Simulation summary

crystal & symmetry & case & functional & remark & result \\
\hline
FeB-type TiSi & Pnma & (010) facet, 9.1 Å thick film & LDA & - & average DOS within approximately ±0.2 eV of the Fermi level 0.595 states/eV per atom \\
titanium niobium silicide (TiNbSi$_{2}$) & Immm & (100) facet, 7.1 Å thick film & PW91 & - & average DOS within approximately ±0.2 eV of the Fermi level 0.694 states/eV per atom \\
2H-NbS$_{2}$ & - & 2D form, N = 2 layers & rev-vdW-DF2 & - & E$_{vac}$ − E$_{F}$ 6.30 eV \\
hafnium tungsten oxide (HfWO$_{5}$) & Pm & nitrogen incorporated on the oxygen sublattice (site 4 of 5), doped with 2.86% nitrogen & r²SCAN & doubtful: the cells may differ in a second way, such as a distortion that only some of them made, so their differences needn't come from the stated change & average DOS within approximately ±0.4 eV of the Fermi level 0.081 states/eV per atom \\
InGa2Sb3Te9 & - & sheet & PBEsol & - & mean NN distance 2.881 angstrom; vertical distance between the top and bottom atoms 7.000 angstrom; a-axis length 7.171 angstrom; average distance from In to its 6 nearest neighbors 2.978 angstrom; average distance from Ga to its 6 nearest neighbors 2.865 angstrom \\
HfZrSeS5 & Pm & - & PBE+D3(BJ) & - & hole eff. mass (directional harmonic avg.) 0.620 mₑ \\
Zr$_{3}$Si$_{3}$N$_{8}$ & R3 & neutral native nitrogen interstitial, 28 atoms per supercell & r²SCAN & doubtful & net spin magnetization integrated over the cell 1 μB \\
tetragonal BaSnF4 & - & two-dimensional structure, 1L nanosheet & HSE06@PBE & - & conduction band minimum below the vacuum level 1.21 eV \\